Cu1 F6 Pb1 (R-3)
functional: MS-PBEl
density of states within about 0.2 eV of the Fermi energy: 0.329 states/eV per atom
spin polarisation in the vicinity of the Fermi level: -98.32 %
maximum local spin moment: 0.854 μ_B

C1 Ir1 V2 (P6_3/mmc), (11-20)-oriented surface, film 7.1 angstroms in thickness
functional: v2-sregTM
density of states within about 0.2 eV of the Fermi energy: 0.782 states/eV per atom

Al5 Rh1 Ru4 (P4/mmm)
functional: mBEEF
density of states within about 0.2 eV of the Fermi energy: 0.640 states/eV per atom

Au3 Cu1 In1 (P2_1/c), (110)-oriented surface, film 8.7 angstroms in thickness
functional: vdW-DF3-opt2
density of states within about 0.2 eV of the Fermi energy: 0.323 states/eV per atom

Bi1 Cu1 Zn1 (F-43m), (110)-oriented surface, film 6.6 angstroms in thickness
functional: HISS
density of states within about 0.2 eV of the Fermi energy: 0.187 states/eV per atom

S10 Ta2 W3 (Cm), ultrathin sheet, 1-layer
functional: r2SCAN-L
density of states within about 0.2 eV of the Fermi energy: 0.320 states/eV per atom

Ge1 La1 Ni1 (P4/nmm), (100)-oriented surface, film 4.2 angstroms in thickness
functional: mBEEF
density of states within about 0.2 eV of the Fermi energy: 0.980 states/eV per atom

D019 WIr3 (P6_3/mmc)
functional: r2SCAN+D3(BJ)-ATM
remark: doubtful
density of states within about 0.2 eV of the Fermi energy: 0.494 states/eV per atom

I3 Ru1 (P-31m)
functional: r2SCAN-L
density of states within about 0.2 eV of the Fermi energy: 0.956 states/eV per atom
spin polarisation in the vicinity of the Fermi level: -61.82 %
maximum local spin moment: 0.616 μ_B

Heusler TmPd2Sn
functional: PBEsol+U
density of states within about 0.2 eV of the Fermi energy: 2.210 states/eV per atom
Fermi velocity averaged over the Fermi surface: 1.463 10⁵ m/s
spin polarisation in the vicinity of the Fermi level: -80.00 %
maximum local spin moment: 1.523 μ_B

VMo (Fd-3m), (110) surface, 17.2 Å film
functional: r2SCAN
density of states within about 0.2 eV of the Fermi energy: 0.909 states/eV per atom

Au2 C1 Ti2 (R-3m), (10-11)-oriented surface, film 7.9 angstroms in thickness
functional: HSE06
remark: doubtful
density of states within about 0.2 eV of the Fermi energy: 0.495 states/eV per atom